First-principles data

HSE06, intrinsic part, bands filled at 300 K predicts that Ag7Al3 (Amm2, orthorhombic) has a HSE06 SHC of -98 ħ/e S/cm and a HSE06 spin Hall conductivity with spin polarization parallel to the spin current of 173 ħ/e S/cm.